Calculated properties

1. Sn₂Hg₃RbCsS₈ in P1, #1: r2SCAN+D3(BJ)-ATM cell volume per atom 29.0 Å³ per atom
2. rutile-type IrO₂ (101) surface, 5.2 Å thin film: DFT (PBEsol) calculated band gap 0.00 eV; vs observed: bulk IrO2 (rutile, P42/mnm): band gap 0 eV (metallic, no gap)
3. CaZn in Pm-3m, (110) surface, 20.4 Å film: r2SCAN meta-GGA DOS within ~0.2 eV of EF 0.670 states/eV per atom
4. Al₄AgNiCo₂ in Cmmm, #65: HSE06 hybrid DFT DOS within ~0.4 eV of EF 0.304 states/eV per atom
5. tetragonal Ru₂Si₃: TASK calculated band gap 0.51 eV; vs observed: band gap 0.44 eV (tetragonal, high-temperature phase, above 1200 K, high-temperature resistivity)
6. SnZn₂SiAs₄ (100) surface in I4̄2m, #121, 11.4 Å thin film: DFT (PBEsol) E_vac − E_CBM 4.65 eV
7. GaMn₂W in Fm3̄m, #225, neutral manganese antisite on the gallium site, 32 atoms per supercell: PBEsol+DMFT largest long-lived d-shell local moment in the paramagnetic state 1.782 Bohr magnetons, largest instantaneous d-shell magnetic moment 2.572 Bohr magnetons
8. Co₃SrBaO₅ in Imm2, #44: rigid-ion Morse (force field) (remark: doubtful: it relaxed to a cell whose proportions differ from the given one's by over 8%) bulk elastic modulus 96 GPa